DFT results

compound; case; functional; remark; result
second transition state in the aqueous cleavage of the Si-O bond of Si(CF3)(OH)2-OSiH3 (a cluster model of a low-k film or a silane's monolayer) by HF2⁻; "3 further explicit waters, etchant at 1 mol/L, associative path; at this point: H transfer"; ωB97M-V/SMD//B3LYP-D4; the vibrations don't confirm a saddle; "Wiberg bond index (WBI) for the Si-O bond to the departing group 0.42; q_IAO(central Si) 1.78 e; IAO partial charge of the leaving oxygen atom -0.89 e"
first TS in the Si-O bond-breaking reaction of H2F3⁻(aq) with the SiO2 model cluster Si(OSiH3)(OH)2-OH; "3 further explicit waters, etchant at 1 mol/L, associative path; at this point: Si-F forms and H transfer"; ωB97M-V/SMD//B3LYP-D4; -; "Wiberg bond index (WBI) for the Si-O bond to the departing group 0.71; q_IAO(central Si) 1.92 e; IAO partial charge of the leaving oxygen atom -0.89 e; Wiberg bond order (WBO) of the forming silicon–fluorine bond 0.21"
the first transition state in the aqueous cleavage of the Si-O bond of Si(OH)3-OGa(OH)2(H2O) (a cluster model of a silicate of Ga) by HF with H3O⁺; "3 further explicit waters, etchant at 1 mol/L, its parts already together, associative path; at this point: Si-F forms"; ωB97M-V/SMD//B3LYP-D4; -; "Wiberg bond index (WBI) for the Si-O bond to the departing group 0.75; q_IAO(central Si) 1.89 e; IAO partial charge of the leaving oxygen atom -1.00 e; Wiberg bond order (WBO) of the forming silicon–fluorine bond 0.28"